Calculated properties

1. Ta4W5 (P-3m1): MS-B86bl electronic density of states near the Fermi level (within about 0.2 eV) 0.610 states/eV per atom
2. Bi2AsSe2 (C2/m), on the lattice of Sb2AsSe2: optB88-vdW electronic density of states near the Fermi level (within about 0.2 eV) 0.075 states/eV per atom
3. orthorhombic BiEu₂Sb₂ (#71), P = 0.5 GPa: r2SCAN electronic density of states near the Fermi level (within about 0.2 eV) 1.328 states/eV per atom, DOS spin polarization near EF 77.20 %, maximum spin magnetic moment on a single atom 6.470 μ_B
4. MAX-phase GaV₂C: LDA electronic density of states near the Fermi level (within about 0.2 eV) 0.582 states/eV per atom
5. Sc5Ag4Zn (P4/mmm): optB86b-vdW electronic density of states near the Fermi level (within about 0.2 eV) 0.880 states/eV per atom
6. hexagonal AuBaP (#187), under uniaxial strain of +1.5% in the [0001] direction: r2SCAN electronic density of states near the Fermi level (within about 0.2 eV) 0.114 states/eV per atom, E(ε) − E(0) 1.314 meV/atom, uniaxial normal stress (compression negative) 1.219 GPa
7. orthorhombic NiLaCd₂ (#63): r2SCAN electronic density of states near the Fermi level (within about 0.2 eV) 0.459 states/eV per atom
8. cubic Ru₃Ge (#225), fixed Fe₃Ge cell: SCAN+rVV10 electronic density of states near the Fermi level (within about 0.2 eV) 0.941 states/eV per atom, average band velocity magnitude at EF 3.240 10⁵ m/s, DOS spin polarization near EF 6.19 %, maximum spin magnetic moment on a single atom 0.888 μ_B
9. rhombohedral TiBiF₆ (#148), under uniaxial strain of +1.5% in the [0001] direction: SCAN+rVV10 electronic density of states near the Fermi level (within about 0.2 eV) 0.646 states/eV per atom, DOS spin polarization near EF 100 %, maximum spin magnetic moment on a single atom 0.894 μ_B
10. orthorhombic BiCu₃ (#59): MS-PBEl electronic density of states near the Fermi level (within about 0.2 eV) 0.370 states/eV per atom
11. Ti4NiGaN2 (P-6m2), -0.5% uniaxial strain along [1-100]: PBEsol electronic density of states near the Fermi level (within about 0.2 eV) 0.706 states/eV per atom, E(ε) − E(0) 0.277 meV/atom, uniaxial normal stress (compression negative) -1.258 GPa
12. monoclinic RhBa₄P (#12): v2-sregTM electronic density of states near the Fermi level (within about 0.2 eV) 0.715 states/eV per atom
13. tetragonal Zn₃La₂Mg (#123), +3% [110]/[001] shear strain: SCAN+rVV10 electronic density of states near the Fermi level (within about 0.2 eV) 0.759 states/eV per atom
14. orthorhombic Cu₂PtTa (#59): OFR2 electronic density of states near the Fermi level (within about 0.2 eV) 0.437 states/eV per atom
15. monoclinic MoSrF₆ (#12): BLYP electronic density of states near the Fermi level (within about 0.2 eV) 0.812 states/eV per atom, DOS spin polarization near EF 100 %, maximum spin magnetic moment on a single atom 1.544 μ_B
16. tetragonal RhV (#123), P = 3 GPa: HSE06 electronic density of states near the Fermi level (within about 0.2 eV) 0.764 states/eV per atom, average band velocity magnitude at EF 6.062 10⁵ m/s
17. Cu3CoPtNi (P4mm): PBEsol electronic density of states near the Fermi level (within about 0.2 eV) 1.040 states/eV per atom, DOS spin polarization near EF -58.32 %, maximum spin magnetic moment on a single atom 1.697 μ_B
18. tetragonal AlZn₃La (#107): WC electronic density of states near the Fermi level (within about 0.2 eV) 0.443 states/eV per atom
19. monoclinic InPt₂Pd₄La₂ (#12): WC electronic density of states near the Fermi level (within about 0.2 eV) 0.411 states/eV per atom
20. cubic La₆C₂InSb (#225): LAK electronic density of states near the Fermi level (within about 0.2 eV) 0.468 states/eV per atom
21. trigonal Ta₂ZrS₂Se₄ (#156): r²SCAN+D3(BJ) electronic density of states near the Fermi level (within about 0.2 eV) 0.606 states/eV per atom
22. tetragonal NiVBaP₂ (#119), (001) biaxial strain, ε = -1%: SCAN electronic density of states near the Fermi level (within about 0.2 eV) 0.346 states/eV per atom, DOS spin polarization near EF 51.54 %, maximum spin magnetic moment on a single atom 1.227 μ_B
23. hexagonal MnMg₆As₂ (#189), under uniaxial strain of +1.5% in the [0001] direction: HSE12s electronic density of states near the Fermi level (within about 0.2 eV) 0.217 states/eV per atom, DOS spin polarization near EF -75.18 %, maximum spin magnetic moment on a single atom 4.442 μ_B
24. cubic MnMoVGe (#216): PBEsol+SOC (remark: not the ground state; doubtful) electronic density of states near the Fermi level (within about 0.2 eV) 0.827 states/eV per atom, maximum spin magnetic moment on a single atom 1.884 μ_B, maximum on-site orbital magnetic moment (absolute value) 0.042 μ_B